Simulation summary

An ordered alloy with Sb on 1 of 8 As sites in GaAs in No. 216 (cell formula Ga8As7Sb, SG F-43m, charge 0, shear plane (111), shear direction [11-2], other σ_ij = 0) was studied in DFT (r2SCAN), where its bond distance r_Ga–Sb (bond with the largest elongation, shear strain 38.5%) equals 2.710 Å, its bond distance r_Ga–Sb (bond with the largest elongation, shear strain 42%) equals 2.747 Å and its bond distance r_Ga–Sb (bond with the largest elongation, shear strain 45.5%) equals 2.872 Å.